Within transition-state theory on HSE06-D3(BJ)//r²SCAN+rVV10, H2 adsorbed on amorphous TiO2 (4.1 OH/nm²) after O-H* + RuCpEt(CO)2 → O-Ru(C5H5)(CO)2* + C2H6 (surface cell area 1.46 nm², p = 10 Pa) (remark: not checked against measurements; one patch of a glass that a learned potential made) is found to have a log10 of the equilibrium fractional coverage by the intact molecule at 250 °C, ignoring reactions of -7.7.
The reaction HfCl4 → HfCl3* + Cl* at a full inhibitor layer of butyltrihydroxysilane (bound by Si(nBu)(OH)3 → SiC4H11O3* + ½ H2; 5.4 per nm²) on clean (111) facet of Cu (surface cell area 1.48 nm², p = 10 Pa) was studied in transition-state theory on r²SCAN+rVV10 (remark: not checked against measurements; from a constrained structure, not a true saddle; includes a rearrangement of the surface; the reference layer relaxed to a lower form; the top may be a constrained point on the way into the layer; with estimated vibrations), where its activation energy of the reaction from the adsorbed state, from the local Arrhenius slope at 250 °C equals 1.35 eV, its log10 of the first-order rate constant for reaction of the adsorbed species, in s⁻¹, at 250 °C equals 0.1 and its log10 of the forward turnover frequency in s⁻¹ at 250 °C, neglecting the reverse reaction equals -10.3.